DFT results

Task: estimate the r2SCAN + SOC + Boltzmann transport with a constant relaxation time result for full-Heusler Pd2LiGe (DFT-r2SCAN optimised crystal structure) (remark: the same calculation in r2SCAN missed its lab check on Hall coefficients for a constant mean free path; the lattice has imaginary phonons at 295 K in one or more functionals).
Answer: ordinary low-field Hall coefficient R_H at 295 K (negative for electrons) 0.331 ×10⁻¹⁰ m³/C

Q: What does DFT (r2SCAN) give for the vacancy–beryllium complex (V_Al–Be_Al) in w-AlN (net spin moment: 0 μB for charge -2, 1 μB for charge -3) (remark: the spin is unsure; may be a broken-symmetry spin state; the pair isn't bound at some charges; such values missed their lab check)?
A: The spectral width of the emission at T = 0 K (e⁻ capture, initial q = -2) is 0.50 eV and the emission linewidth at 0 K for hole capture by the -3 charge state is 0.42 eV.

Task: estimate the ωB97M-V//ωB97X-D3(BJ) result for the gas-phase dissociative electron attachment e⁻ + Nb(OMe)2 → Nb(OMe) + OCH3⁻ (remark: not checked against measurements).
Answer: thermodynamic energy threshold E_thr at 0 K 3.66 eV

Q: What does hybrid DFT (HSE06) give for Si occupying one C site near the interface between (1-100)-oriented 4H-SiC and its SiO2 overlayer (z = 0.2 Å into a-SiO2 (z = 0 at interface 1), bonding neighbors: 1 O, 3 Si) (remark: one site in one model)?
A: The total spin magnetisation in charge state +2 is 0.00 μB, the nearest-neighbor distance of the Si atom, to O, charge state +2 is 1.718 Å and the intrinsic atomic orbital charge, Si atom, q = +2 is 0.61 e.

Task: estimate the DFT (r2SCAN) result for lithium and niobium co-doped zinc blende GaN, 12.5 at.% Li and 12.5 at.% Nb on the cation sublattice (cell and ions relaxed to zero stress, single Ga36Li6Nb6N48 SQS cell) (remark: not checked against measurements).
Answer: cell length a 4.550 Å

Task: estimate the DFT (PBEsol) result for TiSrO3 (Pm-3m, No. 221) (cubic perovskite lattice, sheared along [001] on the (110) plane, other strains unconstrained) (remark: the same calculation in r2SCAN missed its lab check; in r2SCAN the structure is unstable, or nearly so, even before it's strained; another distortion may set in much earlier; earlier instabilities weren't tested).
Answer: theoretical shear strength at the first true-stress peak 38.5 GPa

Q: What does scalar-relativistic MP2 give for a two-atom system of uncharged He and Ga in free space (lowest-lying state found, classical elastic scattering, repulsive part of the interaction, vs. relative kinetic energy) (remark: not checked against measurements)?
A: The momentum-transfer cross section at 100 eV is 1.31 Å², the momentum-transfer cross section at 300 eV is 0.610 Å², the momentum-transfer cross section at 1000 eV is 0.234 Å² and the momentum-transfer cross section at 3000 eV is 0.0851 Å².

Task: estimate the DD-RSH-CAM result for a thallium substitutional (Tl_Si) in diamond cubic Si (Fd-3m, No. 227).
Answer: nearest-neighbour Tl–Si distance, charge state +1 2.52 Å, off-center displacement of Tl (charge state +1) 0.13 Å, nearest-neighbour Tl–Si distance, charge state 0 2.51 Å, off-center displacement of Tl (charge state 0) 0.09 Å, nearest-neighbour Tl–Si distance, charge state -1 2.51 Å and off-center displacement of Tl (charge state -1) 0.03 Å

Task: estimate the LAK on r2SCAN geometries result for an In atom (neighbours O at 2.06, 2.08, 2.16, 2.16 and 2.23 Å; nearest metal In at 3.21 Å; 4.41 Å from the defect) at an O vacancy (charge +1; the missing O was bonded to 1 In and 2 Zn; nearest metals Zn at 2.0 Å, In at 2.2 Å, Zn at 2.9 Å, Ga at 3.1 Å and Ga at 3.3 Å) in low-density non-crystalline InGaZnO4 (mass density 5.24 g/cm³) (remark: not checked against measurements; a learned potential made the glass; it may ionize in a larger cell; the isotropic part lacks core polarization; this form is never the stable one in HSE06).
Answer: isotropic hyperfine constant A_iso of ¹¹⁵In 210 MHz, smallest-magnitude principal value of the ¹¹⁵In hyperfine tensor 209 MHz, intermediate-magnitude principal value of the ¹¹⁵In hyperfine tensor 210 MHz and ¹¹⁵In A-tensor principal value (largest by absolute value) 212 MHz

Q: What does r2SCAN+rVV10//rev-vdW-DF2 give for CN adlayer on the Co(0001) surface (lateral cell area: 0.85 nm²) (remark: not checked against measurements)?
A: The average formation energy per adsorbate at a coverage of 1.2 nm⁻², relative to gas-phase CH4, NH3 and H2 is 2.11 eV and the average formation energy per adsorbate at a coverage of 2.4 nm⁻², relative to gas-phase CH4, NH3 and H2 is 2.05 eV.

Q: What does rev-vdW-DF2 give for an ordered monolayer of the thiol C18H38S (R-SH → RS* + H*, R = octadecyl, H* on a surface anion) on bare GaN(10-10) (3.04 molecules per nm², 1 per cell) (remark: not checked against measurements)?
A: The per-molecule reaction energy ΔE_r (from the uncoated surface and gaseous reactant, ΔE_r < 0 favorable) is -4.19 eV and the reaction energy per unit area relative to the uncoated surface and gas-phase molecules (negative = favorable) is -12.7 eV/nm².

Q: What does PBE0-D3(BJ) give for the gas-phase reaction SiCl4 + H2S → SiCl3(SH) + HCl (remark: not checked against measurements; the barrier from the reactants' complex may be much higher)?
A: The enthalpy of activation, ΔH‡, at T = 298 K for a single step, with separated reactants as the zero of enthalpy is 137.9 kJ/mol and the entropic term ΔS‡ of the one-step barrier at 298 K and 1 bar, measured from separated reactants is -134 J/(mol K).

Task: estimate the HSE06 on r2SCAN geometries result for an O atom (bonded to 3 In and 1 Zn; 2.99 Å from the defect) at an O vacancy holding one H (charge -1; as H on metal; the missing O was bonded to 2 In and 1 Ga; nearest metals In at 2.0 Å, In at 2.3 Å, Ga at 2.4 Å, Ga at 3.0 Å and Zn at 3.5 Å) in amorphous mixed oxide of indium, gallium and zinc in the atomic proportions 3:1:2 (remark: such values missed their lab check; a learned potential made the glass; metals trap two of the electrons, and in HSE06 such forms are almost never as stable as charge +1).
Answer: ¹⁷O quadrupolar coupling constant C_Q 4.23 MHz

Task: estimate the RPBE//rev-vdW-DF2 result for the reaction SiBrN(CH3)2* → SiN(CH3)2* + Br* on Si-terminated TiSi(210) (axes b < c < a).
Answer: barrier height from the adsorbed reactant to the transition state 0.08 eV

Task: estimate the ωB97M-V//ωB97X-D3(BJ) result for the gas-phase electron-impact dissociative ionization IrCl2Br2 + e⁻ → Cl⁺ + IrClBr2 + 2e⁻ (remark: not checked against measurements; a ground state's spin is unsure).
Answer: thermodynamic energy threshold E_thr at 0 K 15.17 eV

Task: estimate the LAK on r2SCAN geometries result for an O atom (bonded to 2 In and 1 Ga; 3.97 Å from the defect) at interstitial H (charge -1; as a hydroxyl; nearest metals Zn at 2.5 Å, In at 2.8 Å, In at 2.8 Å, Ga at 3.0 Å and Ga at 3.1 Å) in amorphous mixed oxide of indium, gallium and zinc in the atomic proportions 4:1:1 (remark: such values missed their lab check; a learned potential made the glass; it may ionize in a larger cell; metals trap two of the electrons, and in HSE06 such forms are almost never as stable as charge +1).
Answer: ¹⁷O quadrupolar coupling constant C_Q 5.24 MHz

Task: estimate the r2SCAN-D4//ωB97X-D3(BJ) result for the Co⁻ + NO channel in DEA to Co(NO) in the gas phase (remark: not checked against measurements; the double hybrid and the other functionals disagree; a ground state's spin is unsure; lacks the spin-orbit correction).
Answer: thermodynamic energy threshold E_thr at 0 K 0.89 eV

Task: estimate the B3LYP-D4/C-PCM with no outer waters result for the neutral complex [Hf(C2H5NO2)(OH)4(H2O)] in water (distorted octahedral, singlet, ligand bound by 1 carboxyl O, protonated at amine N; ligand, in any protonation state: glycinate).
Answer: d(O–H) of the most positively charged hydrogen 0.971 Å, ZPE correction 405.0 kJ/mol and number of atoms coordinated to Hf 6

Q: What does ωB97M-V//ωB97X-D3(BJ) give for gaseous GeBr3I (name: tribromoiodogermane)?
A: The Br 4p character of the excess-electron orbital in the relaxed anion is 35 %, the Ge 4s character of the excess-electron orbital in the relaxed anion is 29 %, the I 5p character of the excess-electron orbital in the relaxed anion is 28 %, the Ge 4p character of the excess-electron orbital in the relaxed anion is 4 % and the root-mean-square orbital radius r_rms of the excess electron (relaxed anion) is 2.7 Å.

Task: estimate the hybrid DFT (HSE06) result for the vacancy–oxygen complex (V_C–O_C) in C (Fd-3m, No. 227) (charge -2, spin 1, about Cs symmetry, nucleus: O with 2 C at 1.40 Å, part of the defect, 2.39 Å from the atom with the most spin).
Answer: principal component of A(¹⁷O) with the smallest absolute value 0.51 MHz, ¹⁷O A-tensor eigenvalue of intermediate magnitude 1.09 MHz, largest-magnitude principal value of the ¹⁷O hyperfine tensor -1.92 MHz and core-polarization contribution to the ¹⁷O isotropic hyperfine coupling constant 0.90 MHz

Q: What does DD-PBE0 give for interstitial oxygen in amorphous indium gallium zinc oxide (In:Ga:Zn = 5:1:3) (site forming a peroxide in charge state 0, one O bonded to Zn (1.97 Å) and In (2.35 Å), the other to two In (2.11 and 2.16 Å), Fermi level at the CBM, relative to ½O2) (remark: a learned potential made the glass; not checked against measurements, and a related check on crystals missed; one site in one model)?
A: The defect formation energy, q = 0 is 1.19 eV and the defect formation energy, q = -2 is -0.56 eV.

Task: estimate the r2SCAN + transition-state theory with a kT/h prefactor result for a Si dangling bond (backed by two Si and one O) near the interface of HfO2/nitrided SiO2 on Si(001) (0.4 Å into the Si from interface 1, the upper (001) face of Si against SiO2, total charge 0, reaction: Si• + H2 → Si-H + H) (remark: one path at one site in one model; the released atom ends up bonded, not free; the same calculation in HSE06 missed its lab check).
Answer: log₁₀ of the forward reaction rate (s⁻¹) including zero-point energy at 125 °C 3.9 and log₁₀ of the forward reaction rate (s⁻¹) including zero-point energy at 400 °C 7.8

Task: estimate the rev-vdW-DF2 result for the elementary step SiBr* + * → Br* + Si* on Mo(110) with 14.3 Si/nm² pre-adsorbed (lateral cell area: 1.12 nm²) (remark: this method missed its lab check on clean surfaces' barriers; the surface itself rearranges; a lower path, on which other bonds change too, may exist; the clean surface's value is doubtful).
Answer: transition-state destabilization relative to the clean surface, both energies referenced to the gas (positive = less stable) 1.68 eV

Q: What does hybrid DFT (HSE06) give for nitrogen replacing oxygen (N_O) in o-HfO2 (Pca2_1, No. 29) (charge-state-specific ground-state geometry) (remark: the supercell may bias an open shell's anisotropy; not checked against measurements)?
A: The formation energy sensitivity to equibiaxial tensile strain in the (001) plane for the defect with charge 0, ∂E_form/∂ε is -23 meV/% and the strain coefficient of the formation energy for uniaxial stress along [100], tension positive, charge state q = 0 is -3 meV/%.